Formula, Method, Remark, Result
Nb adatom on free-standing O-doped 1H-MoS2 monolayer (one upper-face S replaced by O), RPBE on r2SCAN+rVV10 geometries, "not checked against measurements; a trap on the path costs more to leave; from below, a trap on the path costs more to leave; assumes that the spin changes freely", "through-layer migration barrier for an atom landing on the upper face, relative to its landing site 2.45 eV; penetration barrier from below, relative to the landing site 1.99 eV"
one Fe atom on substrate-free monolayer 1H-MoSe2 with one vacant Mo site, r2SCAN+rVV10, "not checked against measurements; the atom falls into the opening, which then holds it; leaving the opening costs more", through-sheet diffusion barrier from where the atom lands 0.00 eV
one lithium atom on an unsupported 1T-phase HfS2 monolayer with one sulfur vacancy on the upper side, HSE06+rVV10 on r2SCAN+rVV10 geometries, not checked against measurements; a trap on the path costs more to leave, "through-layer migration barrier for an atom landing on the upper face, relative to its landing site 2.27 eV; penetration barrier from below, relative to the landing site 2.17 eV"
single Mn atom on freestanding monolayer 1H-WS2 with one W and three adjacent S atoms removed from the upper face, r2SCAN+rVV10, "not checked against measurements; the atom falls into the opening, which then holds it; a hop in from further out wasn't calculated; leaving the opening costs more", "through-layer migration barrier for an atom landing on the upper face, relative to its landing site 0.00 eV; penetration barrier from below, relative to the landing site 0.00 eV"
one Co atom on free-standing monolayer 1H-WSe2 with one Se vacancy in the upper face, r2SCAN+rVV10, not checked against measurements, "through-layer migration barrier for an atom landing on the upper face, relative to its landing site 2.84 eV; penetration barrier from below, relative to the landing site 0.96 eV"
"one Co atom on free-standing monolayer 1T-SnS2 with two S vacancies, one in each face and as close as they can be", r2SCAN+rVV10, not checked against measurements, through-sheet diffusion barrier from where the atom lands 1.56 eV
"one Li atom on free-standing pristine monolayer WSe2 in the 1H phase, under 4% biaxial tension", r2SCAN+rVV10, not checked against measurements, through-sheet diffusion barrier from where the atom lands 2.45 eV
one Sr atom on free-standing monolayer graphene with a V2 defect singly H-terminated at all 4 rim sites, HSE06+rVV10 on r2SCAN+rVV10 geometries, not checked against measurements, "through-sheet diffusion barrier from where the atom lands 3.64 eV; Eb for penetration through the sheet, from the most stable site 3.69 eV"
"one Ru atom on free-standing pristine monolayer MoS2 in the 1H phase, under 2% biaxial tension", rev-vdW-DF2 on r2SCAN+rVV10 geometries, not checked against measurements; assumes that the spin changes freely, through-sheet diffusion barrier from where the atom lands 2.02 eV
one Cu atom on free-standing monolayer h-BN with a single N vacancy, HSE06+rVV10 on r2SCAN+rVV10 geometries, not checked against measurements; leaving the opening costs more, "through-layer migration barrier for an atom landing on the upper face, relative to its landing site 2.45 eV; penetration barrier from below, relative to the landing site 2.46 eV"
Bi adatom on free-standing tetravacancy graphene (missing one C and its 3 nearest neighbours), RPBE on r2SCAN+rVV10 geometries, not checked against measurements; assumes that the spin changes freely, through-sheet diffusion barrier from where the atom lands 2.94 eV
Rh adatom on free-standing O-doped 1H-MoTe2 monolayer (one upper-face Te replaced by O), rev-vdW-DF2 on r2SCAN+rVV10 geometries, "not checked against measurements; a trap on the path costs more to leave; from below, a trap on the path costs more to leave", "through-layer migration barrier for an atom landing on the upper face, relative to its landing site 0.48 eV; penetration barrier from below, relative to the landing site 0.58 eV"
one Li atom on substrate-free monolayer 1H-MoTe2 with one vacant Mo site, RPBE on r2SCAN+rVV10 geometries, not checked against measurements; a trap on the path costs more to leave; assumes that the spin changes freely; leaving the opening costs more, through-sheet diffusion barrier from where the atom lands 0.35 eV
Ni (single atom) / free-standing pristine 1L 1T-HfSe2, rev-vdW-DF2 on r2SCAN+rVV10 geometries, not checked against measurements; may not be converged, through-sheet diffusion barrier from where the atom lands 1.54 eV
one V atom on a free-standing 1H-WS2 monolayer with a top-bottom S vacancy pair at the closest possible separation, rev-vdW-DF2 on r2SCAN+rVV10 geometries, not checked against measurements, through-sheet diffusion barrier from where the atom lands 2.96 eV
one Pb atom on free-standing graphene with a 21.8° tilt boundary of pentagons and heptagons, HSE06+rVV10 on r2SCAN+rVV10 geometries, not checked against measurements; assumes that the spin changes freely, through-sheet diffusion barrier from where the atom lands 10.18 eV
Pt on free-standing divacancy graphene, HSE06+rVV10 on r2SCAN+rVV10 geometries, not checked against measurements; leaving the opening costs more, through-sheet diffusion barrier from where the atom lands 0.08 eV
Pt single atom on free-standing 1L 1H-MoS2 with three S column vacancies about one ring, rev-vdW-DF2 on r2SCAN+rVV10 geometries, not checked against measurements; assumes that the spin changes freely; leaving the opening costs more, through-sheet diffusion barrier from where the atom lands 0.70 eV
"single Ag atom on free-standing ML 1H-MoS2 with an in-plane S divacancy, both vacancies in the top face at adjacent sites", r2SCAN+rVV10, not checked against measurements, "through-layer migration barrier for an atom landing on the upper face, relative to its landing site 5.29 eV; penetration barrier from below, relative to the landing site 3.97 eV"
"isolated antimony atom on a free-standing hexagonal BN monolayer with a quadruple vacancy, formed by removing one B atom and the three atoms bonded to it", r2SCAN+rVV10, not checked against measurements, through-sheet diffusion barrier from where the atom lands 2.52 eV
"In/1H-WSe2 monolayer with one upper-face Se monovacancy (one In atom, no substrate)", r2SCAN+rVV10, not checked against measurements, "through-layer migration barrier for an atom landing on the upper face, relative to its landing site 6.06 eV; penetration barrier from below, relative to the landing site 5.25 eV"
one Rh atom on free-standing monolayer 1H-WS2 with two neighbouring S vacancies in the upper face, HSE06+rVV10 on r2SCAN+rVV10 geometries, not checked against measurements, "through-layer migration barrier for an atom landing on the upper face, relative to its landing site 3.95 eV; penetration barrier from below, relative to the landing site 1.88 eV"
"GaS monolayer, free-standing, with one top-side S point vacancy and one Sn atom", RPBE on r2SCAN+rVV10 geometries, "not checked against measurements; from below, a trap on the path costs more to leave; assumes that the spin changes freely", "through-layer migration barrier for an atom landing on the upper face, relative to its landing site 2.51 eV; penetration barrier from below, relative to the landing site 1.51 eV"
"Ni single atom on free-standing 1L 1H-MoS2 with an opposite-face S divacancy at minimum separation, at 6% biaxial tensile strain", r2SCAN+rVV10, not checked against measurements; the saddle is unconfirmed; a lower path may be missing; leaving the opening costs more, through-sheet diffusion barrier from where the atom lands 0.00 eV
Fe single atom on free-standing 1L 1H-MoS2 with three S column vacancies about one ring, HSE06+rVV10 on r2SCAN+rVV10 geometries, not checked against measurements; assumes that the spin changes freely; leaving the opening costs more, through-sheet diffusion barrier from where the atom lands 1.90 eV
Cr/1H-WSe2 free-standing monolayer with a four-Se vacancy cluster made of two adjacent empty columns (one Cr atom), RPBE on r2SCAN+rVV10 geometries, not checked against measurements; assumes that the spin changes freely; leaving the opening costs more, through-sheet diffusion barrier from where the atom lands 1.04 eV
one Ru atom on a free-standing octahedral (1T) HfS2 monolayer missing one S atom from the upper face and a nearest S atom from the lower face, r2SCAN+rVV10, not checked against measurements; leaving the opening costs more, through-sheet diffusion barrier from where the atom lands 1.66 eV
one Cs atom on free-standing monolayer graphene with a V2 defect singly H-terminated at all 4 rim sites, r2SCAN+rVV10, not checked against measurements, through-sheet diffusion barrier from where the atom lands 8.27 eV
one Mg atom on a free-standing 1H-MoSe2 monolayer with a top-bottom Se vacancy pair at the closest possible separation, RPBE on r2SCAN+rVV10 geometries, not checked against measurements, through-sheet diffusion barrier from where the atom lands 2.36 eV
Ca on free-standing divacancy graphene, RPBE on r2SCAN+rVV10 geometries, not checked against measurements, through-sheet diffusion barrier from where the atom lands 3.51 eV
one Y atom on free-standing pristine monolayer InSe, HSE06+rVV10 on r2SCAN+rVV10 geometries, not checked against measurements; a trap on the path costs more to leave, through-sheet diffusion barrier from where the atom lands 1.31 eV
one Zn atom on a free-standing octahedral (1T) TiS2 monolayer missing one S atom from the upper face and a nearest S atom from the lower face, r2SCAN+rVV10, not checked against measurements; the empty opening is metastable, through-sheet diffusion barrier from where the atom lands 0.95 eV